| Crystal | Space group | Theory | Result |
|---|---|---|---|
| Bi2Fe2O7 | Fd-3m | r²SCAN+U | density 7.91 g/cm^3 |
| Cr2O(PO4) | C2/c | r²SCAN+U | me* (DOS) 5.1 m0; Nc at 300 K 2.9e+20 cm^-3; ΔE to next CB (same spin) 0.24 eV; hole effective mass 12 m0; valence-band density-of-states effective mass 15 m0; 300 K effective density of valence-band states NV 1.5e+21 cm^-3 |